First-principles data

Compound	Space group	System	Theory	Coherence fraction κC/κL at 300 K (MLIP, BTE) [%]	Relative contribution of four-phonon processes to the scattering of heat-carrying modes at 300 K, from the Boltzmann transport equation with a machine-learned potential [%]	MFP below which phonons contribute 50% of κ_lat at 300 K (ML potential, BTE) [nm]	MLIP lattice thermal conductivity in the a direction at 300 K from the phonon BTE [W/(m K)]	b-axis lattice thermal conductivity at 300 K (machine-learned interatomic potential, phonon BTE) [W/(m K)]	MLIP-based BTE lattice thermal conductivity along c at 300 K [W/(m K)]
RbK₂LiGe₂Si₂	Pnma, No. 62	temperature: 300	Boltzmann equation in PET-MAD, on a structure that the potential relaxed and DFT didn't	24.99	12.8	9.0	0.61	0.69	0.41